Calculated properties

Compound  Method  Remark  Activation barrier relative to the adsorbed reactant [eV]  ETS − E(gas-phase reactant) [eV]
reaction TaCp(CO)4* → Ta(cyclo[CCHCHCHCH])(CO)4* + H* on N-terminated ε-TaN(10-11)  RPBE//rev-vdW-DF2  a lower path, on which other bonds change too, may exist  0.52  -0.66